First-principles data

formula & system & method & remark & result \\
\hline
dissociative electron ionisation of isolated SeO(OH)$_{2}$ (products: SeO(OH), OH⁺, 2 e⁻) & - & r2SCAN-D4//ωB97X-D3(BJ) & not checked against measurements & thermodynamic threshold energy at 0 K 15.74 eV \\
wurtzite gallium nitride & substitutional P on the N site (P$_\text{N}$), charge state 0, orientational average & PBEsol (partly with r2SCAN force constants) + T-matrix and Boltzmann transport & the same calculation in r2SCAN missed its lab check & lattice thermal conductivity (LTC) with 1 × 10^17 defects/cm^3 at T = 300 K 224 W/m·K; lattice thermal conductivity κ$_{L}$ (300 K, 1e18 defects/cm³) 223 W/m·K; phononic thermal conductivity at 300 K with 1 × 10¹⁹ defects per cubic centimetre 210 W/m·K; κ$_{L}$ at 300 K with 1 × 10²⁰ defects/cm³ 151 W/m·K; 300 K lattice thermal conductivity at a defect density of 1E21 cm-3 72.2 W/m·K \\